DFT results

According to PBEsol, SrRaSTe in R3m, rhombohedral (+2% uniaxial strain along [0001]) has a frequency of the lowest Γ-point optical mode (negative values denote imaginary frequencies) of 65.79 cm^-1, a mean electronic dielectric constant ε∞ of 5.687, a polarization-averaged long-wavelength refractive index of 2.385 and a linear birefringence (e-ray index minus o-ray index) of 0.007. According to PBEsol, HfZrSbP in R3m has a computed band gap of 0.0 eV. At the PBEsol level, BeMg3STe3 in R3m shows an electron effective mass m* of 0.23 m₀. At the r2SCAN+SOC level, VTa₂MoC₂ in Pm, monoclinic shows a density of states N(E) averaged over approximately EF ± 0.2 eV of 0.424 states/eV per atom.